| compound | symmetry | case | method | remark | result |
|---|---|---|---|---|---|
| amorphous In-Ga-Zn oxide (In:Ga:Zn = 2:1:2) | - | In atom (with a share of the trapped electrons; neighbours O at 2.15, 2.18 and 2.46 Å; nearest metal In at 2.81 Å; 2.0 Å from the defect) at an O vacancy (charge 0; the missing O was bonded to 2 In and 2 Zn; nearest metals In at 2.0 Å, In at 2.2 Å, Zn at 2.6 Å, Zn at 3.1 Å and In at 3.7 Å) | r²SCAN | such values missed their lab check, which had only other elements; a learned potential made the glass; it may ionize in a larger cell | quadrupole coupling C_Q of ¹¹⁵In -368 MHz; field-gradient asymmetry η 0.61 |
| anatase titanium dioxide | - | Fe_Ti center, charge 0, spin 2, about D2d symmetry, nucleus: Fe with 6 O at 1.83 to 1.98 Å, part of the defect and with the most spin | HSE | transition-metal guests' couplings missed their lab check; the orbital term is left out, and may be large | isotropic ⁵⁷Fe hyperfine coupling a -19.8 MHz; axial ⁵⁷Fe hyperfine coupling b (A∥ = a + 2b) -3.79 MHz |
| decomposition of surface-bound CH3CHO to surface-bound CH2CHO and hydrogen adatom on Mo(110) | - | - | harmonic transition-state theory on rev-vdW-DF2 | this method missed its lab check on barriers | log10 of the forward rate constant in s⁻¹ (200 °C) 10.4; log10 of the forward rate constant in s⁻¹ (300 °C) 10.7; log10 of the forward rate constant in s⁻¹ (400 °C) 11.0; log10 of the backward rate constant in s⁻¹ (300 °C, per site at unit coverages) 5.8; log10 of the reaction probability per collision from the gas (300 °C) 0.0 |
| O vacancy with 2 of its neighboring O swapped for 2 N, near the a-SiO2/a-InGaZnO4 interface | - | a-InGaZnO4 side of interface 1, d = 0.8 Å | TASK | one site in one model; a metastable level in HSE06; includes a wider rearrangement of the stack; an unsure charge correction; the same calculation in HSE06 missed its lab check | transition level above valence band of amorphous InGaZnO4 (+4/+3) 2.36 eV; transition level above valence band of amorphous InGaZnO4 (+3/+2) 1.22 eV; transition level above valence band of amorphous InGaZnO4 (+2/+1) 0.05 eV |
| the gas-phase dissociative electron attachment e⁻ + Hf(NH2)(NMe2)2 → Hf(NMe2)2⁻ + NH2 | - | - | r2SCAN-D4//ωB97X-D3(BJ) | not checked against measurements | thermochemical threshold energy at 0 K 4.27 eV |
| am-SiO2 with a surface concentration of 4.1 Si-CH3 moieties per nm² | - | N atom (in a molecule with no bond to the surface; bonded to C and N) of intact adsorbed 1,2,4-triazole, θ = 0.69 nm⁻² | r2SCAN+rVV10 | one small patch, and a learned potential made the glass | bond length N-C 1.32 Å; bond length N-N 1.35 Å; height above the adsorbate-free surface's top heavy atom -3.5 Å |
| the reaction AlF* + H* → Al* + HF* on Al-terminated RuAl(100) | - | - | r2SCAN+rVV10//rev-vdW-DF2 | this method puts whole depositions too far uphill | reaction energy (each species adsorbed separately) 1.92 eV |
| amorphous InGaZnO4 | - | O atom (bonded to 2 In and 1 Ga; 2.77 Å from the defect) at interstitial H (charge -1; as H on metal; nearest metals Ga at 1.6 Å, Zn at 2.0 Å, Ga at 2.8 Å, In at 3.0 Å and Ga at 3.3 Å) | r²SCAN | such values missed their lab check; a learned potential made the glass; usually not the lowest form at this charge; includes a lasting rearrangement of the glass | quadrupole coupling C_Q of ¹⁷O 4.32 MHz; field-gradient asymmetry η 0.65 |
| Ru(C2H5)Cl(CO)3 on Ru(0001) | - | - | RPBE//rev-vdW-DF2 | the same calculation in rev-vdW-DF2 missed its lab check; a ligand is bound by another atom than usual | formation energy (against Ru(s), CH4(g), H2O(g), HCl(g) and H2(g)) 6.07 eV |
| Ru–Tl pair (neutral atoms, isolated) | - | lowest electronic state found, relative to the separated-atom limit | scalar-relativistic CCSD(T) | not checked against measurements | interaction energy (0.7 Å apart) 1286.6 eV; interaction energy (0.8 Å apart) 758.0 eV; interaction energy (0.9 Å apart) 459.9 eV; interaction energy (1 Å apart) 289.1 eV |
| Al3Pt5 | Pbam | geometry optimized at the r²SCAN level, axis convention c < a < b | GGA-PBEsol | - | product ρλ of resistivity and mean free path (constant mean free path, along a) 26.7 ×10⁻¹⁶ Ω m²; product ρλ of resistivity and mean free path (constant mean free path, along b) 14.6 ×10⁻¹⁶ Ω m²; product ρλ of resistivity and mean free path (constant mean free path, along c) 22.2 ×10⁻¹⁶ Ω m²; product ρλ of resistivity and mean free path (constant mean free path, from the conductivity's mean over directions) 19.9 ×10⁻¹⁶ Ω m² |
| slab model of the tetragonal ZrO2 (101) surface (P42/nmc, free-standing, 5 cation layers) | - | hkl in the 3.6 × 3.6 × 5.2 Å cell setting, 3 HCl/45 Å² adsorbed on each face | one-shot HSE06 on r2SCAN+rVV10 orbitals and geometries | not checked against measurements; sensitive to the arrangement of H; the k-mesh can miss a band edge | ionisation energy (mean of both faces) 8.27 eV; electron affinity (mean of both faces) 3.25 eV; calculated band gap (counting any surface states) 5.02 eV |
| a-Ta2O5 (4.7 OH/nm²) | - | bis(ethylcyclopentadienyl)ruthenium adsorbed on a full inhibitor layer of ethanol (bound by EtOH + OH* → C2H5O* + H2O; 4.7 per nm²), 1.27 nm² supercell | r2SCAN+rVV10 | not checked against measurements; one patch of a glass that a learned potential made; the slab has a lower form | molecular adsorption energy (negative if bound) -0.64 eV |
| SiI2CH2CHCH2/δ-Ni2Si(100) (Ni-terminated, axes b < a < c) | - | - | rev-vdW-DF2 | - | longest Si-I bond length within the adsorbate 2.85 Å |
| Nb–O bond scission in NbO(OH)2-ONbO(OH)2, a molecular model of Nb2O5, via acidic hydrolysis with H3O⁺ in water | - | 3 additional explicit water molecules, 1 M etchant, hydrolysis | r2SCAN-D4/SMD//B3LYP-D4 | this method missed its lab check; includes the metal's uptake of water; the metal may hold too few waters; forms with a further bridge, which can be much lower, were left out | Gibbs energy of the reactant complex relative to the separated reactants (25 °C) -14.5 kJ/mol; Gibbs energy of the product complex relative to the separated reactants (25 °C) 31.2 kJ/mol |
| a-Al2O3 (7.2 OH/nm²) | - | C atom (in CH3Cl2Si; bonded to 3 H and Si) of reacted SiMeCl3 (split into CH3Cl2Si (on O) and Cl (with no bond to the surface)), θ = 0.90 nm⁻² | HSE06 ΔSCF on r2SCAN+rVV10 geometries | not checked against measurements; one small patch, and a learned potential made the glass; the surface is metastable, as it has a lower form; other products may be lower | core-level C 1s binding-energy shift (relative to C bonded to 3 H and Si in gaseous SiMeCl3) -1.30 eV |
| aqueous cleavage of the Si-Si bond of SiH2(OH)-SiH2BH3⁻ (a cluster model of boron-doped silicon) by HF | - | 3 additional explicit H₂O, etchant at 1 mol L⁻¹, associative reaction path | DLPNO-CCSD(T)/CBS//B3LYP-D4 plus ωB97M-V/SMD solvation | this method missed its lab check; in ωB97M-V/SMD it lies below a neighboring minimum, so is no barrier from that side | Gibbs energy of the first transition state relative to the separated reactants (Si-F forms and 2 H transfers, 25 °C) 84.8 kJ/mol |
| a-HfO2 (6.7 OH/nm²) | - | reaction Ru(tmm)(CO)3 → Ru(tmm)(CO)2* + CO (Ru(tmm)(CO)3 = tricarbonyl(trimethylenemethane)ruthenium) at a full inhibitor layer of butylphosphonic acid (bound by BuPO3H2 + OH* → PC4H10O3* + H2O; 3.3 per nm²), less one molecule per cell,, 1.19 nm² periodic slab, gas held at 10 Pa | transition-state theory on r2SCAN+rVV10 | not checked against measurements; an unconfirmed saddle; one patch of a glass that a learned potential made; with estimated vibrations | log10 of the net rate per site in s⁻¹, ignoring competing reactions (150 °C) -17.4; log10 of the net rate per site in s⁻¹, ignoring competing reactions (250 °C) -14.1; log10 of the net rate per site in s⁻¹, ignoring competing reactions (350 °C) -11.9 |
| amorphous In-Zn oxide (In:Zn = 1:1) | - | O atom (bonded to 2 In and 2 Zn at 1.95 to 2.48 Å), defect-free, quenched sample 3 | LAK on r2SCAN geometries | such values missed their lab check; a learned potential made the glass | quadrupole coupling C_Q of ¹⁷O 5.23 MHz |
| 4H-silicon carbide | - | Os_Si center, Si site with quasi-cubic stacking, spin magnetic moments of 1 μB in the +1 charge state and 0 μB in the 0 charge state, with the 0 state in a metastable atomic configuration | HSE | such barriers missed their lab check, and real ones can be far lower | Marcus capture barrier (hole capture at charge 0) 0.77 eV |
| Si0.5Ge0.5(100)-(2×1), with one F on each dimer atom | - | etch step F(g) → F (on its neighbour Ge), with none of the surface's bonds parted (the first reaction of F• near the Ge-Ge back bond of (*Ge)GeF3; once the site has reacted with 2 F2), 1.22 nm² cell | r2SCAN+rVV10 | this method missed its lab check on barriers; a barrierless path may exist; a lower path may exist; another bond may react more easily; its electronic state is in doubt; one random arrangement of the alloy; semilocal DFT tends to lower or remove radicals' barriers; the etchant has already bound at the start; the saddle may be that of another motion | activation barrier (from the start of the path) 0.87 eV; transition-state energy (relative to the separated reactants) -2.77 eV |
| CH3NCH2 adsorbed on Cu(111) | - | - | r2SCAN+rVV10//rev-vdW-DF2 | the same calculation in rev-vdW-DF2 missed its lab check | adsorption energy (negative if bound) -0.98 eV; formation energy (against CH4(g), NH3(g) and H2(g)) 2.51 eV |
| amorphous In-Ga-Zn-O (In:Ga:Zn = 4:2:3) | - | Ga atom (bonded to 4 O at 1.84 to 1.91 Å), non-defective cell, melt-quench realization 2 | r²SCAN | such values missed their lab check; a learned potential made the glass | quadrupole coupling C_Q of ⁷¹Ga 18.4 MHz; field-gradient asymmetry η 0.53 |
| gaseous Ge(OEt)4⁺ | - | doublet, cation of: tetraethoxygermane | ωB97X-D3(BJ) | - | shortest Ge-O distance (center to ligand) 1.720 Å; longest Ge-O distance (center to ligand) 1.955 Å; smallest O-Ge-O angle 96 degrees; largest O-Ge-O angle 122 degrees |